Calculated properties

Compound  Space group  Functional  Remark  Hole mass (harmonic mean over directions) [m_e]
O6 S1 Sb2  C2/c  GGA-PBEsol  doubtful: two programs disagree under PBEsol  1.676
K1 Li1 Te2 Zn1  I4̄m2  HSE06 hybrid DFT  doubtful  0.676